DFT results

| Crystal | Space group | System | Method | Remark | E_surf [J m⁻²] |
|---|---|---|---|---|---|
| La2WN4 | Fddd | (001) surface, 6.6 Å film | PET-MAD-S 1.6+D3(BJ) (machine-learned potential) | - | 1.25 |
| Mg3YCu3 | P63/m | (0001) surface, 4.4 Å film | PET-MAD-S 1.6 (machine-learned potential) | - | 1.09 |
| Mg3N2(11-20) surface | R-3c, rhombohedral | slab thickness = 8.1 Å | PBEsol | - | 1.62 |
| CdPo(110) surface | F-43m, cubic | slab thickness = 9.5 Å | r2SCAN | - | 0.20 |
| Sr2ZnPAs | Cmc21 | (100) surface, 6.3 Å film | PET-OMat-S (machine-learned potential) | - | 0.80 |
| Al2CuNiRu(110) surface | I4mm, tetragonal | slab thickness = 6.3 Å | HISS | doubtful: it includes the strain energy of another functional's geometry | 2.12 |
| AlTa6W5(001) surface | Immm, orthorhombic | slab thickness = 20.5 Å | LDA | doubtful: it includes the strain energy of another functional's geometry | 3.50 |
| CdLi2Sb(110) surface | Fm-3m, cubic | slab thickness = 7.1 Å | MS-PBEl | doubtful: it includes the strain energy of another functional's geometry | 0.44 |
| F8Zn2Zr(001) surface | C2/m, monoclinic | slab thickness = 4.3 Å | PET-MAD-S 1.6 (machine-learned potential) | - | 0.25 |
| Br2Cl4K2S(101) surface | I4/m, tetragonal | slab thickness = 5.7 Å | PBEsol | - | 0.07 |
| Lu2O5Zr(001) surface | Cmcm, orthorhombic | slab thickness = 5.4 Å | r²SCAN+D3(BJ) | - | 1.72 |
| CrTiV4(010) surface | C2/m, monoclinic | slab thickness = 6.2 Å | HSE06 | doubtful: it includes the strain energy of another functional's geometry | 2.62 |
| LuRe2 | P63/mmc | (10-10) surface, 13.8 Å film | PET-OMat-S (machine-learned potential) | - | 2.23 |
| Cs2HgK2Sb2(11-20) surface | R-3m, rhombohedral | slab thickness = 15.2 Å | LDA | doubtful: it includes the strain energy of another functional's geometry | 0.30 |
| LaNi4Si2 | I4/mcm | (101) surface, 10.3 Å film | r²SCAN+rVV10 | - | 1.89 |
| BaPd2Sb2Zr(11-20) surface | P-3m1, trigonal | slab thickness = 9.1 Å | WC | doubtful: it includes the strain energy of another functional's geometry | 1.03 |
| CoFe2Ni2Pd(100) surface | C2/m, monoclinic | slab thickness = 3.8 Å | EAM (force field) | - | 1.93 |
| CuGa2Ni3Zr2(11-20) surface | P3m1, trigonal | slab thickness = 10.2 Å | HSE06 | doubtful: it includes the strain energy of another functional's geometry | 2.04 |
| YCuBi2 | P4/nmm | (100) surface, 4.5 Å film | PET-MAD-S 1.6 (machine-learned potential) | - | 0.51 |
| C3Ta2W(110) surface | I4/mmm, tetragonal | slab thickness = 8.8 Å | r2SCAN | - | 1.50 |
| CCr2Sc2Si2(100) surface | C2/m, monoclinic | slab thickness = 12.7 Å | SevenNet-0 (machine-learned potential) | - | 2.26 |
| AuBaGa2Zn(100) surface | I-4m2, tetragonal | slab thickness = 9.2 Å | PET-OMat-S (machine-learned potential) | - | 0.55 |
| Cr2La3N6(101) surface | I4/mmm, tetragonal | slab thickness = 3.7 Å | PBEsol | - | 1.19 |
| Al3AsGaP3(11-20) surface | P3m1, trigonal | slab thickness = 3.9 Å | PET-MAD-S 1.6 (machine-learned potential) | - | 0.70 |